Simulation summary

| Crystal | Space group | Functional | Remark | Result |
|---|---|---|---|---|
| MnNiCuAl | F-43m | r2SCAN | - | volume 12 Å³/atom |
| CoPd4Ag | P4/mmm | r2SCAN | - | states at the Fermi level 0.76 per eV per atom |
| Ni2CoGe | I4/mmm | r2SCAN | - | formation energy -0.1 eV/atom |
| Ba2Y(BO3)2Cl | P21/m | r2SCAN | - | volume 16 Å³/atom |
| W2MoSe2S4 | P3m1 | r²SCAN+rVV10 | - | electron density of states mass 1.8 m_e; effective density of conduction states at 300 K 6.2e+19 per cm³; distance to the next conduction band 0.00 eV; hole mass 0.93 m_e; hole density of states mass 0.88 m_e; effective density of valence states at 300 K 2.1e+19 per cm³ |
| V3Cu2N | P4_132 | r2SCAN | - | interband ε2 (3 eV) 14; interband ε2 (5 eV) 9.7 |
| Rb2KNpO5 | Immm | HSE06 | - | calculated band gap 3.1 eV |
| Fe2Ge | P-62m | r2SCAN | - | density 8.17 g/cm³ |
| HoFeTeO6 | P-31c | r²SCAN+U | 4f levels left out | energy above hull 3 meV/atom; density 6.65 g/cm³; net moment without 4f moments 0.00 μB per formula unit; formation energy with spin-orbit coupling -2.202 eV/atom |
| Mg4B6O13 | I-43m | r2SCAN | - | gap slope with pressure 28.6 meV/GPa; calculated gap slope with log volume -5.24 eV; calculated least direct gap slope with log volume -4.65 eV; hydrostatic bulk modulus 183 GPa |
| MgMn4Sn6 | I-42m | r2SCAN | - | mean Bader basin volume (Mg) 9.4 Å³; mean Bader basin volume (Mn) 14.5 Å³; mean Bader basin volume (Sn) 27.9 Å³ |
| C26H24CoN2O12 | P-1 | r²SCAN+rVV10 | - | elastic constant (C45) -1.2 GPa; elastic constant (C46) -2.0 GPa; elastic constant (C56) -1.1 GPa |
| Mg8Ag2Sn | C2/m | r2SCAN | - | plasma frequency 5.21 eV; rms Fermi velocity 8.30 ×10⁵ m/s; resistivity times mean free path 16.1 ×10⁻¹⁶ Ω m²; lowest plasma frequency 4.83 eV; highest plasma frequency 5.87 eV; resistivity times mean free path along best axis 12.8 ×10⁻¹⁶ Ω m² |
| Sr2NbWN5 | Cmc2_1 | r2SCAN | - | electron effective mass 1.90 m_e |
| Ni2Cu3Zn3 | Pmmm | r2SCAN | - | interband ε2 (3 eV) 9.6; interband ε2 (5 eV) 7.5 |
| V2IrPd | Pmmn | r2SCAN | - | resistivity times mean free path along worst axis 22.3 ×10⁻¹⁶ Ω m² |